Computed values

* CoSc<sub>3</sub>C<sub>4</sub> (Immm), (001) plane strained biaxially by -1%: PET-MAD-S 1.6 (machine-learned potential) energy relative to the unstrained cell 2.536 meV/atom, mean in-plane stress, positive in tension -3.727 GPa
* EuLaP<sub>2</sub>O<sub>8</sub> (I-4m2), (110) plane strained biaxially by +1%: GGA-PBEsol calculated band gap 0.0 eV
* WNb<sub>3</sub>TiC<sub>5</sub> (R3m): GGA-PBEsol calculated band gap 0.0 eV
* ordered Mo<sub>0.5</sub>W<sub>0.5</sub>Se<sub>2</sub>, freestanding sheet: LDA electron affinity 5.2 eV
* HgCdSeTe (Pmm2), -1.5% biaxial strain in the (010) plane: HSE calculated smallest direct gap 0.513 eV
* HfZrN2 (Cm): SevenNet-l3i5 (machine-learned potential) transverse speed of sound in a polycrystal 3.459 km/s, elastic Debye temperature 502.3 K
* ordered ZrNCl<sub>0.5</sub>Br<sub>0.5</sub> (Pmm2): PET-OMat-S+D3(BJ) (machine-learned potential) (remark: without LO-TO splitting) highest zone-center phonon 646 cm-1
* AlIn<sub>3</sub>Sc<sub>2</sub>N<sub>6</sub> (Pm): r²SCAN lattice constant a 5.520 Å, lattice constant b 3.208 Å, lattice constant c 7.846 Å, density 6.518 g/cm³, mean distance to the nearest neighbour 2.216 Å, β of the conventional cell 90.28 °
* TaNb3As2N2 (Cm): GGA-PBEsol formation energy -0.7 eV/atom
* TaCu (P4/mmm): r²SCAN density of states within about 0.2 eV of the Fermi level 0.818 states/eV per atom
* AlGaBaTe<sub>4</sub> (I222): GGA-PBE lattice constant a 6.760 Å, lattice constant b 8.643 Å, lattice constant c 8.699 Å, density 4.864 g/cm³, mean distance to the nearest neighbour 2.799 Å
* Sn<sub>3</sub>CuHf<sub>5</sub> (P6<sub>3</sub>/mcm), (0001) plane strained biaxially by +2%: WC (remark: doubtful: it includes the strain energy of another functional's geometry) energy relative to the unstrained cell 11.74 meV/atom
* fluorite cadmium fluoride, (001) plane strained biaxially by -1.2%: GGA-PBE energy relative to the unstrained cell 2.136 meV/atom, mean in-plane stress, positive in tension -2.291 GPa
* TlGaSe2 (P-6m2): PBE+D3(BJ) density 6.495 g/cm³, mean distance to the nearest neighbour 2.595 Å, lattice constant a 3.950 Å, lattice constant c 16.35 Å, mean distance from the Tl site to its 4 nearest neighbours 2.735 Å [lab value: TlGaSe2 (C2/c): density = 6.4 g/cm³]
* Sn<sub>5</sub>SiGe<sub>6</sub> (P3m1), ε<sub>biax</sub> = -3% in the (11-20) plane, all other strains zero: GFN1-xTB (tight binding) energy relative to the unstrained cell 23.34 meV/atom, mean in-plane stress, positive in tension -4.873 GPa
* Mn<sub>2</sub>CdTe<sub>3</sub> (P3m1), uniaxial [0001] strain of +2%: GGA-PBEsol density of states within about 0.4 eV of the Fermi level 0.303 states/eV per atom, largest spin moment on one atom 4.171 μB
* Hf<sub>2</sub>TiO<sub>6</sub> (C222), under +1.2% shear between [100] and [010]: HSEsol calculated smallest direct gap 6.122 eV
* MgCd<sub>2</sub>Te<sub>3</sub> (I-4m2): r²SCAN elastic constant C33 49.78 GPa, elastic constant C44 19.55 GPa, Poisson's ratio (Hill average) 0.342, longitudinal speed of sound in a polycrystal 3.398 km/s, transverse speed of sound in a polycrystal 1.667 km/s, elastic Debye temperature 170.8 K
* Pt<sub>2</sub>CsSe<sub>3</sub> (R-3m), ε<sub>biax</sub> = +2% in the (10-10) plane, all other strains zero: LDA hole mass (harmonic mean over directions) 0.865 m_e, energy relative to the unstrained cell 4.580 meV/atom, mean in-plane stress, positive in tension 1.359 GPa
* Sn<sub>2</sub>Cu<sub>3</sub>Co<sub>3</sub> (Amm2), (001) plane strained biaxially by -1.5%: GGA-PBEsol density of states within about 0.2 eV of the Fermi level 0.904 states/eV per atom, spin polarisation near the Fermi level -41.14 %, largest spin moment on one atom 0.889 μB, energy relative to the unstrained cell 5.182 meV/atom, mean in-plane stress, positive in tension -4.270 GPa
* AlGaInP<sub>3</sub> (P3m1), (0001) plane strained biaxially by -2%: GFN1-xTB (tight binding) volume 23 Å³/atom
* palladium thiophosphate (Pd<sub>3</sub>P<sub>2</sub>S<sub>8</sub>) (P-3m1), uniaxial [1-100] strain of +3%: LDA electron effective mass 1.06 m_e
* IrMnNaO<sub>4</sub> (P4<sub>3</sub>22): PBE+U largest spin moment on one atom 4.420 μB
* YScSi2O7 (C2), +1% uniaxial strain along [100]: PET-MAD-S 1.6 (machine-learned potential) volume 12 Å³/atom
* W2Sn2SeTe7 (Pm): rev-vdW-DF2 formation energy 0.0 eV/atom
* Ti<sub>2</sub>BiKO<sub>6</sub> (Fm-3m), 4 GPa: HSE06+D3(BJ)-ATM calculated band gap 2.9 eV [lab value: K0.5Bi0.5TiO3 (alloy, P4mm) at ambient pressure: optical gap = 3.01 eV (ceramic, direct-gap Tauc plot, UV-visible Tauc plot)]
* Al<sub>2</sub>CaSi<sub>2</sub> (P-3m1), (0001) plane strained biaxially by +2%: SevenNet-0 (machine-learned potential) (remark: without LO-TO splitting) highest zone-center phonon 331 cm-1
* TaNbCN (P3m1): SCAN (remark: doubtful: it includes the strain energy of another functional's geometry) formation energy -0.8 eV/atom
* SnCdO2 (P4mm): rVV10 hole mass (harmonic mean over directions) 0.913 m_e
* VNbO<sub>4</sub> (Pmn2<sub>1</sub>): PBE+U density of states within about 0.4 eV of the Fermi level 0.213 states/eV per atom, spin polarisation near the Fermi level 56.11 %, largest spin moment on one atom 1.808 μB
* ordered Ga<sub>0.75</sub>Al<sub>0.25</sub>N (Pm), Pm ordered phase, 33% dissimilar pairs: GGA-PBEsol formation energy -0.8 eV/atom
* TiNbBa<sub>2</sub>O<sub>6</sub> (P4/mmm): WC density of states within about 0.2 eV of the Fermi level 0.209 states/eV per atom